MgZr3Ru2 [P4/mmm, No. 123]; r2SCAN+rVV10; density of states within about 0.4 eV of the Fermi level: 0.486 states/eV per atom
YNiSn (10-10) [P-62m, No. 189], 6.2 Å thick layer; DFT-PBEsol; work function: 3.36 eV
Mo5Si3 [C2/c, No. 15], Cu dopant on a Si site (next to 8 Mo and 2 Si), 1 in every 12 substituted; DFT-r2SCAN; substitution energy: 1.12 eV
ordered PdSi2.5Ge0.5P2 [P1, No. 1]; DFT-HSE06; hole mass (harmonic mean over directions): 0.299 m_e; energy of mixing from PdSi3P2 and PdGe3P2 in the P1 structure: 12.10 meV/atom
Cd4Hg3Te7 [R3m, No. 160], Mg dopant on a Cd site (site 3 of 4), 1 in every 12 substituted; DFT-HSE06; substitution energy: -0.87 eV
SnSi5C6 [R3, No. 146], P dopant on a C site (site 2 of 4), 1 in every 24 substituted; PET-MAD-S 1.6 (machine-learned potential); substitution energy: 0.60 eV
ordered Ta0.25Nb0.75AsSe [C2, No. 5]; DFT-HSE06; calculated band gap: 0.00 eV
Sc8Te (10-10) [P-62m, No. 189], 7.2 Å thick layer; DFT-PBEsol; surface energy: 1.41 J/m2
CaYPt4Sn2 (11-20) [P-6m2, No. 187], 11.3 Å thick layer; HISS; calculated band gap: 0.00 eV
Si [P21/m, No. 11], neutral interstitial He atom, 36-atom supercell, referenced to the pure elements; DFT (LDA) (remark: doubtful: it includes the strain energy of another functional's geometry); formation energy: 0.11 eV
Sc4GaC2Sb (11-20) [P-6m2, No. 187], 5.0 Å thick layer; r2SCAN+SOC; work function: 3.49 eV
Si2Te, two-dimensional crystal; HISS; ionization potential: 4.69 eV
Sc8As3SeS4 [R-3m, No. 166], Sn dopant on an As site, 1 in every 6 substituted; DFT-HSE06; substitution energy: 2.45 eV
CaHfIr (100) [P4/nmm, No. 129], 11.2 Å thick layer; vdW-DF-C09 (remark: doubtful: it includes the strain energy of another functional's geometry); surface energy: 1.62 J/m2
Ca2CdI6 [P-31m]; rVV10; lowest optical phonon at the zone centre (negative if imaginary): 36.03 cm⁻¹
TbPd2Sn [Fm-3m], (110) surface, 9.5 Å film; DFT-HSE06; calculated band gap: 0.00 eV
Ag2NiGaF8 (010) [Cmmm, No. 65], 3.7 Å thick layer; DFT-PBEsol; magnetic moment: 0.12 μB/atom
MgLa2Pt2Al3 (010) [Cm, No. 8], 6.5 Å thick layer; DFT-PBEsol; density of states within about 0.2 eV of the Fermi level: 0.737 states/eV per atom
Ta2MoGa2 [P4/mbm], (100) surface, 13.4 Å film; DFT-r2SCAN; density of states within about 0.2 eV of the Fermi level: 0.556 states/eV per atom
AgIn3P2Se2 [P-4m2, No. 115]; r2SCANh; calculated widest gap near the Fermi level: 1.011 eV; calculated gap between filled and empty levels: 1.011 eV
PbSnS2 [R-3m, No. 166], neutral S-on-Sn antisite defect, 32-atom supercell, referenced to the pure elements; DFT-HSE06 (remark: doubtful: it includes the strain energy of another functional's geometry); formation energy: 2.14 eV
Na3SbCo2O6 [C2/m], (010) surface, 9.1 Å film; DFT-HSE06; calculated band gap: 3.10 eV
Ba2In (100) [Pnma, No. 62], 15.7 Å thick layer; vdW-DF-cx; work function: 0.85 eV
Be6NiZn (11-20) [R-3m, No. 166], 5.5 Å thick layer; r2SCAN+rVV10; calculated band gap: 0.00 eV